Computed values

GW (G0W0@PBE) predicts that h-BN (P63/mmc) (+2% uniaxial strain along [11-20], other dimensions held) has a calculated VBM–CBM gap of 5.0 eV. In experiments on unstrained BN (hexagonal, P63/mmc), the band gap is 6.4 eV (approximate). PBE gives rhombohedral ordered Sn₀.₅Ge₀.₅Se (R3̄m, rhombohedral) (-1.5% equibiaxial strain in (112̄0)) an E(ε) − E(0) of 4.235 meV per atom and an average in-plane stress (tensile positive) of -1.764 GPa. PBEsol predicts that cubic MgPtAgGa (F4̄3m, cubic) (at 8 GPa) has an average DOS within approximately ±0.2 eV of the Fermi level of 0.295 states/eV per atom and a ⟨vF⟩ of 10.87 10⁵ m/s. LDA gives Sc4C2Ge (R3m) an average DOS within approximately ±0.2 eV of the Fermi level of 0.500 states/eV per atom.